Calculated properties

| crystal | functional | result |
|---|---|---|
| Pm-3m NiAl(110) on R-3c Al2O3(01-12), fit 2 | r2SCAN+rVV10 | minimum interfacial distance 1.87 Å; interface dipole 1.18 eV |
| CsCl-type ErMg(110)/cubic SiGe(110) | r2SCAN+rVV10 | minimum interfacial distance 2.73 Å; interface dipole -1.13 eV |
| Pm-3m Ni3Si(100) on P-31m CdAs2O6(10-12) | r2SCAN+rVV10 | minimum interfacial distance 1.85 Å; interface dipole -0.515 eV |
| TaN(10-10) (P-6m2)/half-Heusler HoNiSb(100) | r2SCAN+rVV10 | minimum interfacial distance 1.98 Å; interface dipole 1.77 eV |
| cubic NiMnSb(100)/cubic VN(100) | r2SCAN+rVV10 | minimum interfacial distance 1.82 Å; work function difference (NiMnSb minus VN) 0.0235 eV |
| tetragonal WSi2(110)/orthorhombic Bi2GeO5(100) | r2SCAN+rVV10 | minimum interfacial distance 1.75 Å; interface dipole 0.312 eV |
| rhombohedral PdCoO2(01-12)/cubic CdTe(110), lattice match 2 | r2SCAN+rVV10 | minimum interfacial distance 2.31 Å; interface dipole 0.777 eV |
| TiSi2(021) (Cmcm)/hexagonal PrBr3(10-10) | r2SCAN+rVV10 | minimum interfacial distance 2.74 Å; interface dipole 0.632 eV |
| cubic LaSe(100)/trigonal CaMg2As2(10-11) | r2SCAN+rVV10 | minimum interfacial distance 2.62 Å; interface dipole -0.157 eV |
| cubic Ca(111)/rhombohedral MgCN2(01-12) | r2SCAN+rVV10 | minimum interfacial distance 2.46 Å; interface dipole 0.866 eV |
| cubic ThN(100)/orthorhombic GeSe(001) | r2SCAN+rVV10 | minimum interfacial distance 2.03 Å; interface dipole -1.37 eV |
| face-centered cubic Pt(100)/tetragonal Ba2PbO4(001) | r2SCAN+rVV10 | minimum interfacial distance 2.00 Å; interface dipole 3.50 eV |
| cubic ThN(100)/cubic MgS(100) | r2SCAN+rVV10 | minimum interfacial distance 2.33 Å; interface dipole -1.08 eV |
| hexagonal YSi2(10-10)/hexagonal MoSe2(0001) | r2SCAN+rVV10 | minimum interfacial distance 3.05 Å; interface dipole 0.0754 eV |
| cubic ZrB12(110)/face-centered cubic Al(111) | r2SCAN+rVV10 | minimum interfacial distance 2.19 Å |
| tetragonal ZrS(001)/hexagonal BN(0001) | r2SCAN+rVV10 | minimum interfacial distance 3.33 Å; interface dipole 0.241 eV |